Simulation summary

Formula & Symmetry & Method & Compression modulus [GPa] \\
\hline
orthorhombic CaPrNi2O6 & No. 31 & r²SCAN & 184 \\
hexagonal NbMn6Ge6 & No. 191 & r²SCAN & 149 \\
tetragonal Ti4TaN4 & No. 87 & r²SCAN & 270 \\
monoclinic OsVTe3 & No. 11 & r2SCAN+rVV10 & 36 \\